## aqueous half-reaction [V(OH)(H2O)5]²⁺ + H⁺ + e⁻ ⇌ [V(H2O)6]²⁺
LC-ωPBE-D3(BJ)/SMD//B3LYP-D4 with no outer waters results
remark: the same calculation in ωB97M-V/SMD missed its lab check; the method's mean absolute error on like measurements is 0.44 V
standard reduction potential vs SHE: 0.37 V

## aqueous half-reaction [RuO(OH)4] + H2O + 2 H⁺ + 2 e⁻ ⇌ [Ru(OH)4(H2O)2]
PBE0-D3(BJ)/SMD//B3LYP-D4 with 12 explicit outer waters results
remark: the method's mean absolute error on like measurements is 0.19 V; a structure keeps a stray imaginary mode
standard reduction potential vs SHE: 1.23 V

## aqueous half-reaction [MoO3F2(H2O)]²⁻ + e⁻ ⇌ [MoO2F2(OH)2]³⁻
ωB97M-V/C-PCM//B3LYP-D4 with no outer waters and a literature proton hydration energy results
remark: the same calculation in ωB97M-V/SMD missed its lab check
standard reduction potential vs SHE: -1.61 V

## electrochemical reduction of [PtCl2(OH)3(H2O)]⁻(aq) to [PtCl2(OH)(H2O)]⁻(aq) + 2 H2O by 2 e⁻ and 2 H⁺
DLPNO-CCSD(T)/CBS//B3LYP-D4 plus ωB97M-V/SMD solvation with no outer waters results
remark: the same calculation in ωB97M-V/SMD missed its lab check; the method's mean absolute error on like measurements is 0.29 V
standard reduction potential vs SHE: 1.15 V

## aqueous half-reaction [Cu(OH)4]⁻ + H⁺ + e⁻ ⇌ [Cu(OH)3(H2O)]⁻
LC-ωPBE-D3(BJ)/SMD//B3LYP-D4 with no outer waters results
remark: the same calculation in ωB97M-V/SMD missed its lab check; the method's mean absolute error on like measurements is 0.44 V
standard reduction potential vs SHE: 1.56 V

## single-electron reduction of the [Fe(CN)2(H2O)4]⁺ cation to its neutral form in water, ligand, in any protonation state: cyanide
r2SCAN-D4/SMD//B3LYP-D4 with 12 explicit outer waters results
remark: the method's mean absolute error on like measurements is 0.30 V
standard reduction potential vs SHE: 0.45 V

## aqueous half-reaction [MoOCl2(H2O)3] + e⁻ ⇌ [MoCl2(OH)2(H2O)2]⁻
PBE0-D3(BJ)/SMD//B3LYP-D4 with no outer waters and a literature proton hydration energy results
remark: the same calculation in ωB97M-V/SMD missed its lab check; the method's mean absolute error on like measurements is 0.38 V
standard reduction potential vs SHE: -0.41 V

## aqueous half-reaction [Cu(HS)(H2O)4]⁺ + e⁻ ⇌ [Cu(HS)(H2O)] + 3 H2O, ligand, in any protonation state: sulfide
PBE0-D3(BJ)/SMD//B3LYP-D4 with no outer waters and a literature proton hydration energy results
remark: the same calculation in ωB97M-V/SMD missed its lab check; the method's mean absolute error on like measurements is 0.38 V
standard reduction potential vs SHE: 0.75 V

## aqueous half-reaction [WO(OH)2(H2O)3]²⁺ + H⁺ + e⁻ ⇌ [WO(OH)(H2O)4]²⁺
r2SCAN-D4/SMD//B3LYP-D4 with no outer waters results
remark: the same calculation in ωB97M-V/SMD missed its lab check; the method's mean absolute error on like measurements is 0.26 V
standard reduction potential vs SHE: -0.27 V

## the aqueous half-reaction [Cu(C2H7NO)2(H2O)2]²⁺ + e⁻ ⇌ [Cu(C2H7NO)2]⁺ + 2 H2O, ligand, in any protonation state: ethanolamine
ωB97M-V/SMD//B3LYP-D4 with 12 explicit outer waters results
remark: the method's mean absolute error on like measurements is 0.19 V
standard reduction potential vs SHE: -0.06 V

## aqueous half-reaction [MnCl3(H2O)3] + e⁻ ⇌ [MnCl3(H2O)2]⁻ + H2O
LC-ωPBE-D3(BJ)/SMD//B3LYP-D4 with no outer waters and a literature proton hydration energy results
remark: the same calculation in ωB97M-V/SMD missed its lab check; the method's mean absolute error on like measurements is 0.44 V
standard reduction potential vs SHE: 1.36 V

## aqueous half-reaction [MoOF(OH)4]²⁻ + H⁺ + e⁻ ⇌ [MoF(OH)5]²⁻
ωB97M-V/SMD//B3LYP-D4 with 12 explicit outer waters results
remark: the method's mean absolute error on like measurements is 0.19 V
standard reduction potential vs SHE: -0.27 V